a-HfO₂ with a surface OH coverage of 6.7 per nm², reaction C3H9Si* + H2O → C3H10OSi + H* at a full inhibitor layer of (dimethylamino)trimethylsilane (bound by SiMe3(NMe2) + H* → SiC3H9* + C2H7N; 2.5 per nm²), 1.19 nm² surface unit cell by r2SCAN+rVV10 (remark: this method missed its lab check on layers' densities and losses; one patch of a glass that a learned potential made) → adsorbed-product state energy with respect to the isolated reactants -0.32 eV, reaction energy including product desorption, relative to the separated reactants 0.43 eV, energy cost of desorbing the volatile by-product 0.75 eV
gaseous Pt(nacnac)2, nacnac: N,N'-dimethyl-2,4-pentanediiminato by PBE0-D3(BJ) → d_Pt-N (central atom-ligand bond) 2.035 Å, IAO charge on the central Pt 0.71 e, q(Pt) of the central atom from Bader analysis 0.78 e
hydroxylated monoclinic ZrO2(-111), with 4.5 bridging OH per nm², H2 adsorbed on a full inhibitor layer of butanethiol (bound by BuSH + OH* → C4H9S* + H2O; 3.0 per nm²), 1.33 nm² cell, gas at 10 Pa by transition-state theory on optB88-vdW//r2SCAN+rVV10 (remark: r2SCAN+rVV10 missed its lab check on layers' densities and losses; the reference surface relaxed to a lower form) → log10(equilibrium coverage) of the molecularly adsorbed species at 250 °C, as a fraction of sites and with reactions neglected -9.4
unpassivated, adsorbate-free p(2x2) Si₀.₅Ge₀.₅(100) with buckled surface dimers, PCl3 adsorbed, 1.22 nm² surface unit cell by transition-state theory on r2SCAN+rVV10 (remark: not checked against measurements; one random arrangement of the alloy) → Arrhenius activation energy of molecular desorption at 250 °C 1.00 eV, log10 of the attempt frequency for molecular desorption in s⁻¹ at 250 °C 16.9, log10(k_des/s⁻¹) for molecular desorption at 150 °C 5.0, log10(k_des/s⁻¹) for molecular desorption at 250 °C 7.3, log10(k_des/s⁻¹) for molecular desorption at 350 °C 8.8, log10(k_des/s⁻¹) for molecular desorption at 450 °C 9.9
(100) surface of HfF₄ with one extra HfF₄ unit, reaction HfCl* + 3 F* → HfF3Cl(g) at the added Hf atom (originally bonded to 6 F), surface unit cell of 1.52 nm² by ωB97M-V//r2SCAN+rVV10 (remark: not checked against measurements) → energy to desorb the etch product 2.10 eV
alpha-Al2O3 [R-3c], F on O's site next to a vacancy of O, charge -1, atom: F with 3 Al at 1.73 to 2.14 Å, part of the defect by PBEsol ΔSCF on r2SCAN geometries (remark: such values missed their lab check, which had only other elements) → ΔE_B(F 1s) relative to F_O (q = +1) -2.18 eV
nitrogen dangling bond (two silicon neighbors) with added hydrogen close to the interface between Si₃N₄ and (001) silicon, 4.1 angstroms inside the Si₃N₄ (amorphous) from interface 2 by HISS (remark: one site in one model; a lower structure may be missing; not checked against measurements) → detachment energy of hydrogen as a free atom, with the charge state staying at 0 4.73 eV, binding energy E_b with respect to a free H atom (E_F at the Si VBM, E_b > 0 if bound) 4.61 eV, hydrogen binding energy referenced to the free atom for a Fermi level in the middle of the silicon band gap (positive when bound) 3.90 eV, hydrogen binding energy referenced to the free atom for a Fermi level at the silicon conduction band edge (positive when bound) 3.20 eV
indium zinc oxide (amorphous, 1 In per 2 Zn), In atom (with a share of the trapped electrons; neighbours O at 2.08, 2.13, 2.20 and 2.26 Å; nearest metal In at 2.82 Å; 4.81 Å from the defect) at an O vacancy holding one H (charge -1; as H on metal; the missing O was bonded to 1 In and 2 Zn; nearest metals Zn at 1.8 Å, Zn at 2.0 Å, In at 2.2 Å, In at 3.2 Å and Zn at 3.3 Å) by DFT-r2SCAN (remark: not checked against measurements; a learned potential made the glass; it may ionize in a larger cell; metals trap two of the electrons, and in HSE06 such forms are almost never as stable as charge +1; without the cell's charged background, about 0.2 eV higher per unit of positive charge; with the core hole its sign may differ) → initial-state chemical shift of the In 1s binding energy from its mean in the defect-free film 0.22 eV, In 1s binding energy shift without final-state effects, relative to the same atom in the absence of the defect 0.20 eV
amorphous Ga2O3, O atom (neighbours Ga at 1.83 Å (which has 4 O), Ga at 1.91 Å (5 O), Ga at 1.94 Å (5 O)), defect-free, quenched sample 3, 1 eV broadening, energy scale calibrated to ZnO's measured peak by LAK with a full core hole on r2SCAN geometries (remark: such values missed their lab check; a learned potential made the glass) → O K-edge XANES onset energy at σ = 0.25 Mb 532.63 eV, center of mass of the O K-edge XAS spectrum between 528 and 548 eV 539.07 eV, O K-edge NEXAFS peak position (1st of 3) 534.2 eV, O K-edge XAS peak position (peak 2 of 3) 538.3 eV, oxygen K-edge NEXAFS peak position (3rd peak out of 3) 542.1 eV
Si (001) 2x1 (clean surface), reaction SiH3Cl(g) → SiH2Cl* + H* (dissociative adsorption) at facing atoms of two dimer rows (bare Si and bare Si), 2.36 nm² surface cell by transition-state theory on r2SCAN+rVV10 (remark: this method missed its lab check on barriers) → common logarithm of the rate coefficient in s⁻¹ for reaction from the adsorbed state at T = 800 °C 11.9, common logarithm of the rate coefficient in s⁻¹ for reaction from the adsorbed state at T = 1000 °C 12.0
indium zinc oxide (amorphous, 1 In per 5 Zn), Zn atom (bonded to 5 O; to 4 O without the defect; 2.44 Å from the defect) at interstitial H (charge +1; as a hydroxyl; nearest metals Zn at 2.4 Å, Zn at 2.4 Å, Zn at 2.4 Å, Zn at 2.5 Å and Zn at 2.5 Å) by DFT-r2SCAN (remark: such values missed their lab check; a learned potential made the glass) → ⁶⁷Zn quadrupole coupling constant (C_Q) 19.7 MHz, asymmetry parameter η of the electric field gradient tensor 0.81
individual Rh atom on the (110) surface of Ta, not reacted with the substrate by RPBE (remark: the same calculation in r2SCAN+rVV10 missed its lab check) → −E_ads, relative to the free atom (positive for stable adsorption) 6.16 eV